DFT results

formula; symmetry; case; functional; remark; result
SSe2TeZn4; I-42m; -; MACE-MPA-0+D3(BJ) (machine-learned potential); -; Debye temperature Θ_D from the average sound velocity 260.4 K
AgMgRbTe2; I-4m2; -; DFT (PBEsol); doubtful: two programs disagree under PBEsol; hole eff. mass (directional harmonic avg.) 0.872 m_e
Fr4Na4SeTe3; I4mm; -; DFT (r2SCAN); -; static relative permittivity 8.8
ClITl2; Amm2; -; r2SCAN+rVV10; -; electron effective mass 0.36 m_e
GeSnZr4; Imma; -; DFT (LDA); -; average volume per atom 20.4 Å³ per atom
HfZrSi2; Amm2; on the lattice of HfZrGa2; DFT (LDA); -; calculated band gap E_g 0.00 eV
HfO4Zr; P-4m2; strained +3% in shear between [001] and [110]; vdW-DF-cx; -; "elastic strain energy 1.130 meV per atom; σ_shear 1.001 GPa"
N; Immm; pressurized to 3 GPa; MACE-MPA-0+D3(BJ) (machine-learned potential); doubtful: it relaxed to a cell whose proportions differ from the given one's by over 8%; average volume per atom 17.3 Å³ per atom